First-principles data

| compound | case | method | remark | shortest bond from adsorbate Cl to surface Re [Å] | largest Si-Cl bond length change upon adsorption [Å] |
|---|---|---|---|---|---|
| SiMe3Cl adsorbed on bare Re(0001) | coverage 0.95 per nm², intact | r2SCAN+rVV10 | at best metastable, as a reacted form is lower in r2SCAN+rVV10 | 2.66 | 0.054 |